Computed values

When the (010) facet of γ-TaON (outermost layer TaON, subsurface TaON, from the bulk band edges) is calculated with r2SCAN, the electron affinity is 4.03 eV.

We ran r2SCAN on the (100) surface of LaAgTiO4 [P4/nmm] (ending in LaAgTiO4 over LaAgTiO4, from the bulk band edges) and found that its electron affinity is 3.51 eV.

We ran r2SCAN on the (023) facet of LaAuOSe [Cmme] (outermost layer Se, subsurface La, from the bulk band edges) and found that its electron affinity is 3.38 eV.

When the (110) facet of AgNi(CO3)2 [C2/c] (outermost layer half a layer of O, subsurface half a layer of O and C, from the bulk band edges) is calculated with HSE06, the electron affinity is 6.21 eV.

We ran r²SCAN+rVV10 on the (010) facet of Rb2AgNbS4 [Fddd] (outermost layer 2 S, subsurface Rb2AgNb, from the bulk band edges) and found that its electron affinity is 3.17 eV.

We ran r2SCAN on the (01-1) facet of AgPtF6 [P-1] (outermost layer F, subsurface F and 2 F, from the bulk band edges) and found that its electron affinity is 8.02 eV.

When the (01-1) surface of Hf2MoO6 [P-1] (ending in O over O and Hf2MoO2, from the bulk band edges) is calculated with r²SCAN+U, the electron affinity is 4.82 eV.

When the (0001) surface of Li3LaAs2 [P-3m1] (ending in half a plane of Li over Li and As, from the bulk band edges) is calculated with HSE06, the electron affinity is 2.47 eV.

We ran r2SCAN on the (010) facet of CaFeOSe [Cmc21] (outermost layer Ca, subsurface Se, from the bulk band edges) and found that its electron affinity is 2.08 eV.

We ran r²SCAN+U on the (11-23) facet of huntite-type SmFe3(BO3)4 (outermost layer O, subsurface 2 O, O and Sm, from the bulk band edges) (remark: 4f levels left out) and found that its electron affinity is 4.39 eV.

We ran HSE06 on the (0001) facet of 12R-Cs2NaAlF6 (outermost layer half a layer of Na, subsurface Cs, from the bulk band edges) and found that its electron affinity is -1.55 eV.

When the (11-23) facet of ilmenite-type ZnSiO3 [R-3] (outermost layer Zn, subsurface 2 O, from the bulk band edges) is calculated with HSE06, the electron affinity is 1.77 eV.

When the (100) surface of Rb2MoS4 [Pnma] (ending in S over Rb, from the bulk band edges) is calculated with r²SCAN+rVV10, the electron affinity is 3.56 eV.

We ran HSE06 on the (0001) facet of TiS2 [R-3m] (outermost layer S, subsurface Ti, from the bulk band edges) and found that its electron affinity is 5.64 eV.

When the (100) surface of BaTi6O13 [P-1] (ending in O over O and TiO, from the bulk band edges) is calculated with r2SCAN, the electron affinity is 4.28 eV.

When the (10-11) facet of Ba3Mn2IrO9 [R-3m] (outermost layer BaO, subsurface Ba, from the bulk band edges) is calculated with r2SCAN, the electron affinity is 2.61 eV.